Simulation summary

When a sulfur substitutional on chlorine (SCl) in CsHClF (space group Ima2) (1 out of 8) is calculated with HSE06@PBE, the theoretical maximum bandgap in the neighbourhood of the Fermi energy is 2.881 eV, the theoretical energy of the lowest unoccupied state relative to the highest occupied state is 2.127 eV, the total spin magnetic moment of the cell is 1 Bohr magnetons and the maximum site-projected spin moment is 0.425 Bohr magnetons. We ran DFT-PBE on a (110)-oriented NiRuHf2 surface (space group Fm-3m) (4.5 Å slab) and found that its mean distance to the closest neighbouring atom is 2.599 Å, its z_max − z_min of the slab's atomic positions is 2.314 Å and its shortest nearest-neighbor distance is 2.595 Å. When ScLuY2O6 (space group R3) is calculated with DFT-PBE, the average volume per atom is 13.6 Å3/atom. When a sheet of cadmium dichloride (space group P-4m2) (5 monolayers) is calculated with r2SCAN+rVV10, the electron band mass is 0.39 m_0. When a (11-20)-oriented ordered Cd0.8Hg0.2S surface (space group R3m) (8.3 Å slab) is calculated with PBEsol+D3(BJ) (remark: doubtful: it includes the strain energy of another functional's geometry), the surface energy is 0.66 J m⁻². We ran vdW-DF2 on an oxygen substitutional on fluorine (OF) (site 3 of 3) in Ba2HF3 (space group R3m) (1 out of 12) (remark: doubtful: it includes the strain energy of another functional's geometry) and found that its substitutional energy is 4.04 eV. When a sheet of NbWSe4 (space group Cm) (3 layers) is calculated with PBE+D3(BJ), the mean distance to the closest neighbouring atom is 2.546 Å, the thickness excluding van der Waals radii is 15.96 Å and the average spacing between adjacent layers is 6.249 Å. We ran DFT-PBEsol on a (100)-oriented ordered Ge0.5Si0.5O2 surface (space group C2/m) (8.7 Å slab) and found that its mean distance to the closest neighbouring atom is 1.781 Å, its z_max − z_min of the slab's atomic positions is 7.519 Å and its shortest nearest-neighbor distance is 1.680 Å. When Zn6Sr3As2PSb3 (space group P31m) is calculated with PET-OMAD-S (machine-learned potential), the formation energy from the elements is -0.55 eV per atom. When a (100)-oriented GaMn2Si surface (space group Pmn2_1) (3.8 Å slab) is calculated with DFT-PBE, the mean distance to the closest neighbouring atom is 2.455 Å, the z_max − z_min of the slab's atomic positions is 2.771 Å and the shortest nearest-neighbor distance is 2.409 Å. We ran PET-OMat-S (machine-learned potential) on a neutral molybdenum monovacancy (VMo) (site 2 of 2) in MoTiN2 (space group P3m1) (vs. pure elements, 32 atoms/cell) and found that its defect formation energy is 1.37 eV. We ran DFT (LDA) on NbZrHfN3 (space group Imm2) (remark: doubtful: it includes the strain energy of another functional's geometry) and found that its formation energy from the elements is -2.16 eV per atom.